DFT results

| Crystal | Space group | System | Functional | Remark | Result |
|---|---|---|---|---|---|
| Sr2AuAs | R-3m | - | vdW-DF3-opt1 | doubtful: the gap is so narrow that the bands may be crossed or inverted | computed min. direct gap 0.419 eV |
| yuanjiangite (AuSn) | - | ε = +3% along [1-100], all other strain components zero | SevenNet-l3i5 (machine-learned potential) | without LO-TO splitting | top zone-centre optical mode 104 cm⁻¹ |
| orthorhombic NbW₂MoSi₈ | Cmmm | - | optB86b-vdW | - | DOS within ~0.4 eV of E_F 0.223 states/eV per atom |
| tetragonal HfNbTi₂N₄ | I4/mmm | - | DFT-PBEsol | - | crystallographic density D_x 8.600 g/cm³; average nearest-neighbour interatomic distance 2.165 Å; unit-cell parameter a 4.343 Å; unit-cell parameter c 8.664 Å; ⟨d_NN⟩ (Nb site, 6-fold coordination) 2.171 Å |